r2SCAN+rVV10 predicts that Sn-doped polar orthorhombic ZrO2 (Pca2₁) with Sn on 6.25% of cation sites ((001)-oriented film at +2% biaxial strain, single Zr30Sn2O64 special quasirandom structure) has a mean Bader charge of Sn of 2.57 e, a mean Bader charge of Zr of 2.69 e and a mean Bader charge of O of -1.34 e.